[r²SCAN] calcium indium sulfide (CaIn2S4) (#166): E_f = -1.22 eV atom⁻¹
[r²SCANh] NaLu5Ti2O12 (#2): E_f = -3.56 eV atom⁻¹
[r²SCAN+U] tripotassium hexafluorocobaltate (K3CoF6) (#2): E_f = -2.75 eV atom⁻¹
[r²SCAN+rVV10] sodium cobalt orthosilicate (Na2CoSiO4) (#7): E_f = -2.21 eV atom⁻¹
[r²SCAN] LuTiGe (#129): E_f = -0.78 eV atom⁻¹
[PBE] NiPtCl6 (R-3): E_f = -0.46 eV atom⁻¹
[r²SCAN] Na2ZnTiO4 (#13): E_f = -2.37 eV atom⁻¹
[PBE] RaCaSn (#62): E_f = -0.60 eV atom⁻¹